Calculated properties

compound  space group  case  functional  result  measured
tetragonal URuSb2  P4/nmm  -  DFT (r2SCAN)  maximum local moment m_max 2.30 Bohr magnetons; magnetic polarization J 0.00 T; abs(P(EF)) 0.0 %; E(lowest non-FM order) − E(FM) -51 meV per magnetic atom  -
AgMg (B2) under conditions of magnesium richness 0.27  -  -  DFT (PBE)  surface energy (mean) 0.851 J m-2  -
tetragonal YRh2Si2  I4/mmm  -  DFT (PBEsol)  magnetic moment 0.00 Bohr magnetons per atom  -
triclinic K5Na(IO3)6  P1  -  DFT (r2SCAN)  calculated density 4.02 g cm⁻³; energy above the convex hull of competing phases 9 meV/atom; cohesive energy per atom 3.12 eV per atom  -
tetragonal Ta7Mo2Sb  P4/nmm  -  r2SCAN+rVV10  magnetic moment 0.00 Bohr magnetons per atom  -
InTiAsO6  P312  compare: mixture  DFT (PBEsol)  PBEsol band gap 2.04 eV  -
LiIrS2  P-3m1  face: (0 0 1)  r2SCAN+rVV10  A({0001})/A_total from the Wulff construction 22 %  -
monoclinic Na2ZrO3  C2/m  -  hybrid DFT (HSE06)  computed min. direct gap 6.14 eV  -
hexagonal Ca3Mg3AlSi2  P-62m  -  DFT (r2SCAN)  magnetic moment 0.00 Bohr magnetons per atom  -
tetragonal Pt2CuZn  P4/mmm  (100) surface plane  DFT (r2SCAN)  γ_surf 1.87 J m-2  -
Be-ZIF (2-Cl, 4-H, 5-H)  -  -  Ours   (PBE-D3)  bulk modulus under hydrostatic strain 14.4 GPa; static dielectric constant εs 2.21; calculated density 1.10 g cm⁻³  -
rhombohedral Li2Ce4N4S3  R3m  -  r2SCAN+rVV10  mean atomic volume 16.9 Å³/atom  -
GaN: the GaN(10−10) surface with 4 Mg added and 3 Ga removed, structure e5631e  -  -  Ours   (PBEsol)  energy referenced to the starting point -0.75 eV  -
hexagonal Ti2SnN  P6_3/mmc  (0001) surface plane  DFT (r2SCAN)  workfunction 4.97 eV  -
alpha-NaFeO2-type KBiSe2  -  -  r2SCAN+rVV10  magnetic moment 0.00 Bohr magnetons per atom  -
orthorhombic Pt3Cd  Pmma  -  DFT (PBE)  E_form -0.17 eV per atom  -
ZnTe with 40% MgTe, doped with 10^17.3 cm⁻³ Li, grown at 1000 °C with anion share 0.8  -  -  VASP (PBEsol with hybrid band edges)  acceptor ionisation energy 0.110 eV; supersaturation of the dopant -0.884 eV  -
AlN:Mg (N_Mg = 10^17.6 cm⁻³, T_growth = 1400 °C, anion share = 1)  -  -  HSE (33% exact exchange)  acceptor ionisation energy 0.908 eV  -
tetragonal LaAl2Ge2  I4/mmm  -  DFT (PBE)  E_form -0.41 eV per atom  -
CuInSe2 with 10^15.7 lithium dopant atoms per cubic centimetre, synthesized at 450 °C with the anion share set to 1 and the copper share to 0.8  -  -  VASP (PBEsol with hybrid band edges)  log₁₀ of the hole density in cm⁻³ 16.50; acceptor ionisation energy 0.0386 eV; common logarithm of the compensating charge per cubic centimetre 20.01; supersaturation of the dopant -0.867 eV  -
L21 Ni2ZrSn  -  -  DFT (PBE)  calculated density 8.63 g cm⁻³; energy above the convex hull of competing phases 51 meV/atom; cohesive energy per atom 5.22 eV per atom; total density of states (TDOS) at EF 0.55 per eV per atom  density 8.82 g/cm³ (MnCu2Al type (Heusler), X-ray density, X-ray powder diffraction)
trigonal CsAu3Sn4  P-3m1  (0001) surface plane  DFT (PBE)  γ_surf 0.25 J m-2  -
fourfold vacancy in polar HfO2 at Δμ(O) = −2 eV  -  -  hybrid DFT (HSE06)  trap depth Et for the first electron 2.59 eV; E_relax for the first trapped electron 1.36 eV; vertical trap depth of the first electron 3.95 eV; BE 0.000 eV  -
CsCl-type VFe  -  face: (1 0 0)  r2SCAN+rVV10  weighted surface energy of the Wulff shape 2.84 J m-2; equilibrium crystal shape (ECS) flatness 1; Wulff shape elongation 1; sphericity of the Wulff shape 0.96; formation energy ΔEf for a 5 nm crystallite 0.220 eV per atom; A({100})/A_total from the Wulff construction 10 %  -